Simulation summary

extra hydrogen atom in an interstitial position near the boundary between Al2O3 (amorphous) and In2O3(001) (bixbyite), z = 0.6 Å into a-Al2O3 (z = 0 at interface 2), nearest bonded atoms 1 O at q = +1 and 2 Al at q = -1; DFT-r2SCAN (remark: one site in one model; one charge is only metastable; its depth differs with its charge; the same calculation in HSE06 missed its lab check); +1/-1 ionization level above the VBM of bixbyite In2O3 3.24 eV
CHCHCHCHC(a) → CHCHCHC(a) + CH(a) on the platinum (111) surface; r2SCAN+rVV10//rev-vdW-DF2 (remark: not checked against measurements); reaction energy with each species adsorbed separately 0.03 eV
bulk SrF2 (Fm-3m), etch reaction SrF2(s) + PEt3(g) → SrF2(PEt3)(g); r2SCAN+rVV10; overall reaction energy, normalised to the number of atoms removed 3.78 eV
an O vacancy near the interface of HfSiO4 on Si(001), 2.9 Å into the amorphous HfSiO4 from interface 2, the lower (001) face of Si against HfSiO4, at a site bonded to 3 Hf, Fermi level at the VBM of Si, against O2 molecules; HISS (remark: one site in one model; includes a wider rearrangement of the stack; not converged with the cell's size; a lower structure may be missing; not checked against measurements); formation energy of the defect with charge q = +2 3.84 eV
a single Ti adatom on Ag(110); DFT-PBEsol (remark: the same calculation in r2SCAN+rVV10 missed its lab check on metal adatoms; the adatom is metastable, as it's lower once it enters or rearranges the surface); adsorption energy referenced to the isolated gas-phase atom (negative if bound) -3.875 eV
dangling bond of Ge3≡Ge• type near the Ge(001)/SiO2 interface, 1.0 Å deep in Ge, measured from interface 2; TASK (remark: one site in one model; one charge is only metastable; the same calculation in HSE06 failed its lab check on Si and SiC); Fermi energy relative to the Ge VBM at which charge states +1 and 0 are equally stable -0.73 eV; Fermi energy relative to the Ge VBM at which charge states 0 and -1 are equally stable -0.19 eV
amorphous InGaZnO4 quenched at 3 K/ps, Zn atom (bonded to 5 O and 1 H; to 4 O without the defect; 2.05 Å from the defect) at an O vacancy holding two H (charge 0; as two H on metals; the missing O was bonded to 2 In and 2 Zn; nearest metals In at 2.0 Å, Zn at 2.0 Å, Zn at 2.2 Å, In at 2.7 Å and Ga at 3.3 Å); DFT-r2SCAN (remark: not checked against measurements; a learned potential made the glass; with the core hole its sign may differ); initial-state Zn 1s core-level binding energy shift relative to the Zn average in the defect-free film 0.07 eV; ΔEB(Zn 1s, initial state) with respect to the same site in the defect-free cell 0.12 eV
amorphous W50Si20N30 with one added Ge atom, geometry-optimized from the largest cavities, site average; RPBE on r2SCAN geometries (remark: not checked against measurements; a learned potential made the glass; the glass settled further at some sites); formation energy in the Ge-rich limit (bulk Ge reference) 0.57 eV
one P atom on free-standing monolayer h-BN, single B vacancy with 3 rim atoms replaced by O; r2SCAN+rVV10 (remark: r2SCAN+rVV10 missed the one such barrier measured; bonds of the sheet break open); TS energy for crossing the sheet (free-atom reference) 2.17 eV; ETS for crossing the sheet vs an adatom on the pristine sheet 2.31 eV
a-In–Ga–Zn–O with cation ratio In:Ga:Zn = 2:3:1, O atom (bonded to 3 Ga; 3.78 Å from the defect) at interstitial H (charge -1; as a hydroxyl; nearest metals Ga at 2.4 Å, Zn at 2.6 Å, In at 2.8 Å, Ga at 3.0 Å and Ga at 3.1 Å); LAK on r2SCAN geometries (remark: such values missed their lab check; a learned potential made the glass; metals trap two of the electrons, and in HSE06 such forms are almost never as stable as charge +1; includes a lasting rearrangement of the glass); NQCC C_Q for ¹⁷O 5.15 MHz
fcc Cu Σ5(210)[001] STGB (Ni on a host site at the boundary), one Ni per 0.14 nm² of grain boundary, 0 K tensile test along the boundary normal without Poisson contraction, 30-site bicrystal, smallest width 3.6 Å, boundary separation 12 Å, strain referenced to the pristine bicrystal length, tensile positive; DFT-r2SCAN (remark: the boundary hardly binds this guest, so it's unlikely to reach this coverage); σnn(ε = 16.5%) 19.0 GPa
Si3N4 on the polar faces of GaN, N atom (bonded to 3 Si at 1.70 to 1.78 Å; 1.8 Å from the defect's centre; 3.7 Å into the amorphous Si3N4 from the interface at the N face (000-1) of GaN) at a Si dangling bond (backed by three N) (charge 0; spin moment 1 μB; 5.1 Å into the amorphous Si3N4 from the interface at the N face (000-1) of GaN) in a stack; PBEsol ΔSCF on HSE06 geometries (remark: atoms' shifts narrowly missed their lab check; one small model of the interface; the mean of any spin-split line; includes this model's interface dipole); N 1s binding energy shift referenced to the average in the interior of defect-free GaN -0.08 eV
missing O atom with S added, near the boundary of amorphous Al2O3 on amorphous InGa3Zn2O8, a-InGa3Zn2O8 side of interface 1, d = 0.3 Å; DFT-HSE06 (remark: one site in one model; the glass itself may hold the carrier; the passivant doesn't stay bonded at the defect; includes a wider rearrangement of the stack; an unsure charge correction; its depth differs with its charge; this method missed its lab check); E(+6/0) − EV, with EV of amorphous InGa3Zn2O8 2.05 eV
O vacancy in the vicinity of the a-HfO2/a-La2O3 interface, within a-La2O3, 2.3 Å beyond interface 1, first shell of 4 La; DFT-HSE06 (remark: one site in one model); net spin magnetic moment in charge state +1 1 Bohr magnetons; shortest La–La internuclear distance across the vacancy with defect charge q = +1 3.62 Å; Hirshfeld spin on the main spin-bearing atom, La, q = +1 0.19 Bohr magnetons
α-cristobalite SiO2(101) with a single-silanol density of 4.9 nm⁻², band of the O-H stretch of hydrogen-bonded OH bonded to Si (the higher in wavenumber of 2 such; one mode per cell) at the reacting site before the step In-O-H* + HfCl4 → In-O-HfCl3* + HCl (earlier: InMe3 binds at O-H and loses Me as CH4, then H2O replaces the grafted group's Me with OH, releasing CH4 (twice)), 1.6 nm² surface cell; r2SCAN+rVV10 (remark: not checked against measurements); per-cell infrared absorption intensity for light polarized normal to the surface 300 km/mol
adsorbate-free Nb(110) surface, ordered monolayer of the carboxylic acid C19H38O2 (R-COOH → RCOO* + ½ H2, R = octadecyl); BEEF-vdW on rev-vdW-DF2 geometries (remark: this kind of calculation missed its lab check; at one density or more, a carboxylate has bent over, and binds through its carbon too); most stable coverage by energy per molecule (among 3.72, 4.34 and 5.21) 3.72 molecules/nm²
CdSe (P63mc), wurtzite structure, in tension along [0001], other stresses relaxed; RPBE (remark: not checked against measurements); engineering strain corresponding to the ideal tensile strength 12.5 %
monolayer PtSe2 on a polar monolayer of CuBiP2Se6, √3×√3 on 1×1 cells, rotated by 30°, the polar layer strained to fit, as the polar layer's dipole switches from away from PtSe2 to toward it; optB86b-vdW (remark: not checked against measurements; sensitive to the choice of valence shells); change in total energy per unit area -0.35 meV/Å²
NH2/NH-terminated β-Si3N4(0001) (6.0 NH2 nm⁻², 6.0 NH nm⁻²), gain peak (mostly the Mo-N stretch of N bonded to Mo and Si) in the infrared difference spectrum (after less before, reacting groups only, field normal to the surface, 20 cm-1 line width) of the step N-MoF5* + NH3 → N-MoF4(NH2)* + HF (earlier: MoF6 binds at N-H and loses F as HF; one surface proton had also moved), 1.5 nm² surface cell; r2SCAN+rVV10 (remark: such values missed their lab check in r2SCAN+rVV10; the product may have lower forms); ν̃_harm 1089 1/cm
V_O–H complex near the a-SiO2/1L-MoS2 interface, a-SiO2 side of interface 1, d = 1.8 Å; HSE06+D3(BJ) (remark: one site in one model; the passivant doesn't stay bonded at the defect); net spin magnetic moment in charge state +2 1 Bohr magnetons; distance from the H atom to its nearest bonded neighbor, S, in the +2 charge state 1.379 Å; IAO partial charge on H (charge state +2) 0.09 e; Hirshfeld spin on the main spin-bearing atom, Mo, q = +2 0.65 Bohr magnetons
SnSSe (S-Sn-Se upward) on SnSe2, AbC BaC stacked heterobilayer, anion positions in capital letters, lowest plane first, strained to remove the lattice mismatch; HSE06 on r2SCAN+rVV10 geometries (remark: not checked against measurements); valence-band maximum (VBM) aligned to the vacuum above the slab (at a fraction 0.24 of the Γ→M line) -6.187 eV; VBM weight on layer 1 from the bottom 100 %; VBM weight on layer 2 from the bottom 0.00 %; M-point conduction-band minimum (CBM) measured from the upper-surface vacuum level -4.975 eV; proportion of the conduction-band-edge state localised in layer 1 from the bottom 28 %; proportion of the conduction-band-edge state localised in layer 2 from the bottom 72 %
HfZrO4 (Pc), Ga on Hf's site next to Si on Hf's site, polar orthorhombic phase, Hf and Zr in alternate (001) planes, charge 0, spin 1/2, about C1 symmetry, nucleus: Ga with 4 O at 1.89 to 1.96 Å, part of the defect, 2.89 Å from the atom with the most spin; r2SCAN on HSE06 geometries (remark: a lower, rearranged state exists; the isotropic part lacks core polarization; in a test radical the isotropic part was over 25% off the all-electron value); isotropic hf interaction constant a of ⁶⁹Ga -6.89 MHz; dipolar hyperfine coupling T(⁶⁹Ga) (A∥ = A_iso + 2T) 0.38 MHz
pre-reaction complex of the gas-phase protolysis VCl4 + HN(CH3)2 → V(N(CH3)2)Cl3 + HCl, 2S+1 = 2; ωB97X-D3(BJ); H–Cl separation for the bond created by the reaction 2.84 Å; bond order (Mayer) of the H–Cl bond formed on going from reactants to products 0.00
ZB gallium arsenide, missing As atom complexed with C on the As site, μ_tot(q = +1) = 1 μB, μ_tot(q = 0) = 0 μB; DFT-HSE06 (remark: one charge is never the lowest (negative U); one vibration describes it poorly; from an extrapolated curve; such barriers missed their lab check, and real ones can be far lower); non-radiative hole-capture barrier by Marcus theory, starting from charge state 0 0.15 eV